Calculated properties

* CaLaAuCu intermetallic in P3m1, #156: HSE03+SOC calculated band gap 0.0 eV
* Ga$_{5}$P$_{2}$As$_{2}$Sb in R3m, #160: GGA-PBEsol volume 23 Å³/atom
* chromium cadmium indium fluoride CrCdInF$_{6}$ in P312, #149, on the lattice of MoCdInF6: LAK largest spin moment on one atom 2.851 μB
* monoclinic AgSeO3 in P2_1/m, +1.5% biaxial strain in the (001) plane: MACE-MPA-0 (machine-learned potential) (remark: without LO-TO splitting) highest zone-center phonon 795 cm-1
* KZrPO$_{5}$ in C2/c, #15, on the lattice of AgZrPO5: HSE calculated band gap 5.7 eV
* Cd$_{5}$SSe$_{3}$Te in I4mm, #107: vdW-DF-cx density of states within about 0.2 eV of the Fermi level 0.190 states/eV per atom
* magnesium tantalum nitride Mg$_{2}$TaN$_{3}$ in Cmc2$_{1}$, #36: r²SCAN (remark: without LO-TO splitting) highest zone-center phonon 863 cm-1
* WSeTe in C2/m, #12, -3% biaxial strain in the (100) plane: optB88-vdW volume 24 Å³/atom
* BiAsTe$_{2}$S in P2/m, #10, on the lattice of BiSbTe2S: HSE03 calculated smallest direct gap 0.566 eV
* CsLiTiF6 in P312: MVS hole mass (harmonic mean over directions) 2.680 m_e
* lead cadmium iodide Pb$_{2}$CdI$_{6}$ in P$\bar{3}$1m, #162: PET-OMAD-S+D3(BJ) (machine-learned potential) elastic constant C44 8.55 GPa, Poisson's ratio (Hill average) 0.320
* Sc$_{2}$CuSn intermetallic in F$\bar{4}$3m, #216: PET-MAD-S 1.6 (machine-learned potential) (remark: doubtful: the cell is unstable against strain in DFT) elastic constant C11 48.81 GPa, elastic constant C12 95.59 GPa, elastic constant C44 -20.14 GPa